First-principles data

crystal; space group; functional; remark; energy of mixing from Tl2MnBr6 and Tl2MnCl6 in the Fm-3m structure [meV/atom]
Tl2MnBrCl5; I4mm; vdW-DF-cx; doubtful: it includes the strain energy of another functional's geometry; 2.258